{"formula": "SnSiO3", "case": "sheet", "xc": "WC", "ionization energy [eV]": 5.62}
{"formula": "MgCdZnO3", "sg": "Cm", "case": "+3% shear strain between [010] and [001]", "xc": "GGA-PBEsol", "lowest optical phonon at the zone centre (negative if imaginary) [cm⁻¹]": 86.17}
{"formula": "GeSnS3Se", "sg": "P3m1, trigonal", "case": "(0001)-plane biaxial strain: -3%", "xc": "PBE+D3(BJ)", "volume [Å³/atom]": 20.8}
{"formula": "Ti4CaP6O24", "sg": "R-3, rhombohedral", "case": "uniaxially strained by +1.5% along [0001]", "xc": "PW91", "calculated smallest direct gap [eV]": 2.909}